First-principles data

Within DFT (r2SCAN), O7 Sn2 Zn3 [Cmc2<sub>1</sub>] is found to have a rms displacement at 298 K (Zn, a) of 0.086 Å, a rms displacement at 298 K (Zn, b) of 0.080 Å, a rms displacement at 298 K (Zn, c) of 0.080 Å, a rms displacement at 298 K (Sn, a) of 0.060 Å, a rms displacement at 298 K (Sn, b) of 0.057 Å and a rms displacement at 298 K (Sn, c) of 0.057 Å.
Within r2SCAN+rVV10, ordered Ba<sub>0.25</sub>Ca<sub>0.75</sub>Te [P6<sub>3</sub>/mmc] is found to have a rms displacement at 298 K (Ba, c) of 0.111 Å, a rms displacement at 298 K (Ba, perpendicular to c) of 0.104 Å, a rms displacement at 298 K (Ca, c) of 0.110 Å, a rms displacement at 298 K (Ca, perpendicular to c) of 0.110 Å, a rms displacement at 298 K (Te, c) of 0.101 Å and a rms displacement at 298 K (Te, perpendicular to c) of 0.104 Å.